HSE gives hcp Au [P6_3/mmc, no. 194] (remark: doubtful: it includes the strain energy of another functional's geometry) a total energy with respect to the face-centered cubic phase of 13.02 meV atom⁻¹.